DFT results

compound	method	remark	helper's saddle energy on nitride [eV]
HF with trifluoroacetic acid, 120 °C, 10000 Pa	B3LYP-D3(BJ)	the pressure is the additive's, beside 1,000 Pa of HF	-0.45